| formula | symmetry | case | method | result |
|---|---|---|---|---|
| monoclinic Ba₂O₄Ti | - | - | Boltzmann equation in r2SCAN | wave-like tunneling fraction of the lattice thermal conductivity at 300 K from the Boltzmann transport equation with r2SCAN 29.37 %; r2SCAN anisotropy ratio (max/min) of the lattice thermal conductivity κ_L at 300 K 1.48; r2SCAN phonon thermal conductivity κ_ph in the direction of poorest heat conduction at 300 K 1.05 W m⁻¹ K⁻¹; r2SCAN average phonon linewidth-to-frequency ratio at 300 K 4.9 %; average κ_L at 300 K (BTE, r2SCAN) 1.25 W m⁻¹ K⁻¹ |
| Nb2MnB2 | P4/mbm | - | r²SCAN | ΔH_f -0.64 eV/atom |
| In₈Mg₂Ni | P4/mmm, no. 123 | (112) slab, NM calculation | r²SCAN | γ_surf 0.52 J/m^2 |
| crednerite CuMnO₂ | - | - | PBEsol, on the structure from r2SCAN, of the electrons alone, at long wavelengths | refractive index calculated with the PBEsol functional 3.313; PBEsol-calculated refractive-index anisotropy Δn 0.505 |